PET-MAD-S 1.6 (machine-learned potential) run on Lu3Si2F in P-4m2, #115 (remark: doubtful: it relaxed to a cell whose proportions differ from the given one's by over 8%) finished: lowest ω_opt(Γ) (< 0 if imaginary) = 57.44 cm⁻¹
PBE+D3 run on beta-gallium(II) sulfide, +4.5% equibiaxial strain in (0001) finished: lowest ω_opt(Γ) (< 0 if imaginary) = 23.95 cm⁻¹
GGA-PBE run on magnesium silicon nitride in R3m, #160, -1.5% equibiaxial strain in (0001) finished: lowest ω_opt(Γ) (< 0 if imaginary) = 197.8 cm⁻¹
GGA-PBE run on TiAl2 in I4/mmm, #139 finished: lowest ω_opt(Γ) (< 0 if imaginary) = 202.6 cm⁻¹
Stillinger-Weber (force field) run on Cd5SSe4 in R3m, #160 finished: lowest ω_opt(Γ) (< 0 if imaginary) = 42.43 cm⁻¹
GGA-PBE run on Mg2AsBr in R3m finished: lowest ω_opt(Γ) (< 0 if imaginary) = 47.66 cm⁻¹
SevenNet-0 (machine-learned potential) run on Ba4MgCdSn2 in R-3m, #166 finished: lowest ω_opt(Γ) (< 0 if imaginary) = 27.78 cm⁻¹
PET-OMat-S (machine-learned potential) run on TaRuAgCo in Pmmm, #47 finished: lowest ω_opt(Γ) (< 0 if imaginary) = 90.33 cm⁻¹
PET-MAD-S 1.6 (machine-learned potential) run on magnesium indium sulfide in Fd-3m, #227 finished: lowest ω_opt(Γ) (< 0 if imaginary) = 55.17 cm⁻¹
MACE-MPA-0 (machine-learned potential) run on Hf3NbO8 in P-4m2, #115 finished: lowest ω_opt(Γ) (< 0 if imaginary) = -39.98 cm⁻¹
MACE-MPA-0 (machine-learned potential) run on Hf3ZrNb2N6 in P-3m1, #164 finished: lowest ω_opt(Γ) (< 0 if imaginary) = 62.72 cm⁻¹
GGA-PBEsol run on K2PtH4 in I4/mmm, #139 finished: lowest ω_opt(Γ) (< 0 if imaginary) = 94.67 cm⁻¹, ⟨ε∞⟩ = 2.960, direction-averaged n(0) = 1.720, ne − no = -0.061
PET-OMAD-S (machine-learned potential) run on HfWO4 in Pmmm, #47 finished: lowest ω_opt(Γ) (< 0 if imaginary) = 42.45 cm⁻¹
SevenNet-0 (machine-learned potential) run on MgSnZn2O4 in P-42m, #111 finished: lowest ω_opt(Γ) (< 0 if imaginary) = 85.46 cm⁻¹
MACE-MPA-0 (machine-learned potential) run on BaCaMn2O6 in P-6m2, #187 (remark: not the ground state) finished: lowest ω_opt(Γ) (< 0 if imaginary) = -169.9 cm⁻¹
PET-OMat-S (machine-learned potential) run on Hf2CoNi2Si4 in Imm2, #44 finished: lowest ω_opt(Γ) (< 0 if imaginary) = 40.17 cm⁻¹